Q: What does PBEsol on rescaled r2SCAN geometries (VASP) give for Al-site W at the (111) ISF in Al (Fm-3m) (relative to the bulk site) (remark: not checked against measurements; a relaxation didn't converge; the reference site may not be converged)?
A: The site energy (1.2 Å from the fault's middle, in hexagonal stacking) is 0.022 eV, the site energy (3.5 Å from the fault's middle, in cubic stacking) is 0.108 eV and the site energy (5.8 Å from the fault's middle, in cubic stacking) is -0.066 eV.

Q: What does HSE06 on r2SCAN geometries (VASP) give for In_Ga at the (110) APB in gallium phosphide GaP (F-43m) (laterally shifted from the ideal geometry, q = 0, referenced to the corresponding bulk site) (remark: not checked against measurements; the reference site may not be converged)?
A: The site energy (0.9 Å from the fault's middle, beside 3 P and 1 Ga) is 0.033 eV and the site energy (2.9 Å from the fault's middle, beside 4 P) is -0.084 eV.

Task: estimate the r2SCAN (VASP) result for interstitial copper at an intrinsic stacking fault on the (111) plane of indium arsenide InAs (F-43m) (charge state +1, relative to its most stable bulk site on the lower-energy side of the polar fault) (remark: not checked against measurements; uncertain by about 0.005 eV from the potential step across the fault).
Answer: site energy (0.3 Å from the fault's middle towards the anion face, beside 3 As) -0.021 eV, site energy (1.8 Å from the fault's middle towards the cation face, beside 3 As and 1 In) 0.036 eV, site energy (3.2 Å from the fault's middle towards the cation face, beside 3 As) -0.013 eV, site energy (4.0 Å from the fault's middle towards the anion face, beside 3 As) 0.020 eV, site energy (4.9 Å from the fault's middle towards the anion face, beside 4 As) 0.058 eV and site energy (5.2 Å from the fault's middle towards the anion face, beside 3 As) 0.018 eV

Task: estimate the HSE06 on r2SCAN geometries (VASP) result for Al on Si's site at the intrinsic stacking fault on (111) in Si (Fd-3m) (charge 0, with its carrier, as in a heavily doped crystal, relative to its site in the bulk) (remark: not checked against measurements; the cell has little or no gap).
Answer: site energy (0.4 Å from the fault's middle, in hexagonal stacking) -0.144 eV and site energy (2.8 Å from the fault's middle, in hexagonal stacking) -0.102 eV

Q: What does r2SCAN (VASP) give for Sn on Ge's site at the coherent twin boundary on (111) in Ge (Fd-3m) (charge 0, relative to its site in the bulk) (remark: not checked against measurements)?
A: The site energy (1.2 Å from the fault's middle, in hexagonal stacking) is -0.032 eV, the site energy (2.1 Å from the fault's middle, in cubic stacking) is -0.013 eV, the site energy (4.5 Å from the fault's middle, in cubic stacking) is 0.000 eV and the site energy (5.3 Å from the fault's middle, in cubic stacking) is 0.001 eV.

Task: estimate the r2SCAN (VASP) result for an interstitial copper atom at an extrinsic-type stacking fault lying in the (111) plane of gallium arsenide GaAs (F-43m) (charge state +1, relative to its most stable bulk site on the lower-energy side of the polar fault) (remark: not checked against measurements; uncertain by about 0.005 eV from the potential step across the fault).
Answer: site energy (4.8 Å from the fault's middle towards the cation face, beside 3 As and 3 Ga) -0.049 eV, site energy (5.1 Å from the fault's middle towards the anion face, beside 3 As and 3 Ga) -0.016 eV, site energy (9.9 Å from the fault's middle towards the cation face, beside 3 As and 3 Ga) 0.008 eV and site energy (10.3 Å from the fault's middle towards the anion face, beside 4 Ga) 0.230 eV

Task: estimate the RPBE on rescaled r2SCAN geometries (VASP) result for Pd solute atom at an Sc lattice site, coherent TB on (111), in Al3Sc intermetallic (Pm-3m) (reflection twin, referenced to its site in the bulk) (remark: not checked against measurements; the reference site may not be converged; a lower structure may be missing).
Answer: site energy (0.0 Å from the fault's middle, beside 12 Al) -0.054 eV and site energy (2.3 Å from the fault's middle, beside 12 Al) -0.202 eV

Q: What does PBEsol on rescaled r2SCAN geometries (VASP) give for substitutional As on the C site at the (4,1) stacking fault on the (0001) plane in SiC (P6_3mc) (4H, Zhdanov symbol read toward the Si-face, q = +1, referenced to its hexagonal site in bulk on the low-energy side of the polar stacking fault) (remark: not checked against measurements; uncertain by about 0.005 eV from the potential step across the fault)?
A: The site energy (0.3 Å from the fault's middle towards the anion face, in cubic stacking) is 0.108 eV, the site energy (2.2 Å from the fault's middle towards the cation face, in cubic stacking) is 0.163 eV and the site energy (2.8 Å from the fault's middle towards the anion face, in cubic stacking) is 0.003 eV.

Task: estimate the HSE06 on r2SCAN geometries (VASP) result for interstitial sodium at an intrinsic stacking fault on the (111) plane of indium phosphide InP (F-43m) (charge state +1, relative to its most stable bulk site on the lower-energy side of the polar fault) (remark: not checked against measurements; uncertain by about 0.005 eV from the potential step across the fault).
Answer: site energy (1.7 Å from the fault's middle towards the cation face, beside 3 P and 3 In) -0.261 eV

Task: estimate the RPBE on rescaled PBEsol geometries result for the silicon impurity atom on the (100) facet of Cu (Fm-3m) (referenced to substitutional Si on a mid-terrace Cu site in the topmost layer, unreconstructed stepped (9 -1 1) with 11.4 Å terraces and step edges parallel to [011], one Si every 7.6 Å along the step direction) (remark: not checked against measurements).
Answer: site energy (in place of a step-edge Cu atom) -0.11 eV, site energy (in place of a top-layer Cu atom at the step's foot) 0.00 eV, site energy (attached to the step as an adatom, with the extra Cu atom at the bulk's energy) 0.19 eV and site energy (as an adatom on the terrace, with the extra Cu atom at the bulk's energy) 0.48 eV

Q: What does PBEsol on rescaled r2SCAN geometries (VASP) give for Sb-site As at the (111) ISF in indium antimonide InSb (F-43m) (charge q = 0, vs. the same site in the bulk crystal) (remark: not checked against measurements)?
A: The site energy (0.5 Å from the fault's middle towards the anion face, in hexagonal stacking) is 0.011 eV, the site energy (3.3 Å from the fault's middle towards the cation face, in hexagonal stacking) is 0.009 eV and the site energy (4.3 Å from the fault's middle towards the anion face, in cubic stacking) is 0.008 eV.

Task: estimate the PBEsol on rescaled r2SCAN geometries (VASP) result for Al-site C at the (111) ISF in aluminum phosphide AlP (F-43m) (q = +1, with respect to the same defect in the bulk on the polar fault's low-energy side) (remark: not checked against measurements; uncertain by about 0.005 eV from the potential step across the fault).
Answer: site energy (0.4 Å from the fault's middle towards the cation face, in hexagonal stacking) 0.040 eV, site energy (2.8 Å from the fault's middle towards the anion face, in hexagonal stacking) 0.115 eV and site energy (3.6 Å from the fault's middle towards the cation face, in cubic stacking) -0.022 eV

Q: What does r2SCAN (VASP) give for the Ag vacancy at the intrinsic stacking fault on (111) in Ag (Fm-3m) (relative to its site in the bulk) (remark: not checked against measurements)?
A: The site energy (1.2 Å from the fault's middle, in hexagonal stacking) is -0.004 eV, the site energy (3.6 Å from the fault's middle, in cubic stacking) is -0.002 eV, the site energy (5.9 Å from the fault's middle, in cubic stacking) is -0.001 eV and the site energy (10.7 Å from the fault's middle, in cubic stacking) is -0.001 eV.

Task: estimate the HSE06 on r2SCAN geometries (VASP) result for Sb-site Si at the (111) ISF in aluminum antimonide AlSb (F-43m) (q = -1, with respect to the same defect in the bulk on the polar fault's low-energy side) (remark: not checked against measurements; uncertain by about 0.005 eV from the potential step across the fault).
Answer: site energy (0.5 Å from the fault's middle towards the anion face, in hexagonal stacking) 0.030 eV, site energy (3.1 Å from the fault's middle towards the cation face, in hexagonal stacking) 0.024 eV and site energy (4.0 Å from the fault's middle towards the anion face, in cubic stacking) 0.007 eV

Task: estimate the PBEsol on rescaled r2SCAN geometries (VASP) result for Sc on Ru's site at the intrinsic stacking fault on (111) in Ru (Fm-3m) (relative to its site in the bulk) (remark: not checked against measurements).
Answer: site energy (1.1 Å from the fault's middle, in hexagonal stacking) 0.415 eV, site energy (3.2 Å from the fault's middle, in cubic stacking) 0.053 eV and site energy (5.4 Å from the fault's middle, in cubic stacking) -0.114 eV

Q: What does r2SCAN (VASP) give for C-site Sn at the (111) ISF in C (Fd-3m) (charge q = 0, vs. the same site in the bulk crystal) (remark: not checked against measurements)?
A: The site energy (0.3 Å from the fault's middle, in hexagonal stacking) is -0.877 eV, the site energy (1.8 Å from the fault's middle, in hexagonal stacking) is -0.375 eV, the site energy (2.3 Å from the fault's middle, in cubic stacking) is -0.396 eV, the site energy (3.9 Å from the fault's middle, in cubic stacking) is 0.117 eV and the site energy (10.1 Å from the fault's middle, in cubic stacking) is 0.000 eV.